The ligand transfer F* + SiCl4 → Cl* + SiFCl3, which hands Cl to a top Sn atom (originally bonded to 5 O and 1 F) on fluorine-terminated rutile SnO<sub>2</sub>(110) at 9.3 F nm⁻² (surface unit cell of 1.29 nm²) was studied in r2SCAN+rVV10 (remark: sensitive to the slab's thickness), where its r(Cl-Sn) at the TS, bond formed equals 2.70 angstrom, its r(Si-F) at the TS, bond formed equals 1.84 angstrom, its interatomic Si-Cl distance in the activated complex (bond cleaved by the reaction) equals 2.22 angstrom, its interatomic F-Sn distance in the activated complex (bond cleaved by the reaction) equals 2.16 angstrom and its lower limit of the imaginary vibrational frequency at the transition state equals 51 cm-1.